Computed values

Q: What does PBEsol on HSE06 geometries give for a nearest-neighbor Ge_Ga–Ca_Ga pair in β-Ga₂O₃ (C2/m, no. 12) (charge +1, spin 1/2, on the Ga site with 4 O at a mean 1.84 Å and the Ga site with 6 O at a mean 2.00 Å, about C1 symmetry, nucleus: Ga with 6 O at 1.94 to 2.09 Å, 4.4 Å from the atom with the most spin)?
A: The ⁶⁹Ga quadrupole coupling constant is 11.8 MHz and the Voronoi spin population of the atom is 0.000 electrons.

Q: What does DD-PBE0 on HSE06 geometries give for Al on Ga's site next to interstitial F in wurtzite GaN (P63mc) (charge 0, spin 1/2, about Cs symmetry, nucleus: Ga with 4 N at 1.96 to 1.97 Å, 2.56 Å from the atom with the most spin) (remark: this charge is never the stable one)?
A: The ⁶⁹Ga quadrupole coupling constant is 4.02 MHz and the Voronoi spin population of the atom is 0.001 electrons.